Calculated properties

formula  symmetry  case  theory  remark  hole effective mass (harmonic mean over directions) [m_e]
cubic perovskite PbSnO3  Pm-3m  at 9 GPa  MS2  doubtful  1.380
InAl3B2N6  P3m1  -  DFT (PBE)  -  0.848
GaInO3  Cm  -  DFT (PBE)  -  1.918
AlGaInAs3  Imm2  -  PBE+rVV10L  doubtful: the gap is so narrow that the bands may be inverted  0.055
InScYN3  P3m1  -  DFT-LDA  doubtful  0.411
SiGeO4  I41md  -  r2SCAN meta-GGA  -  1.269
SnZrSrBaO6  P42/m  -  r2SCAN meta-GGA  doubtful  2.050
Zn4CdTe5  I-4m2  ε = +1% along [001], all other strain components zero  DFT (PBE)  -  0.189